Ce3Ga [Pm-3m], at 2 GPa by MACE-MPA-0 (machine-learned potential) → frequency of the lowest Γ-point optical mode (negative values denote imaginary frequencies) 18.41 1/cm
HfSiC2 [P63mc], +0.5% biaxial strain in the (0001) plane by PBE → frequency of the lowest Γ-point optical mode (negative values denote imaginary frequencies) 25.81 1/cm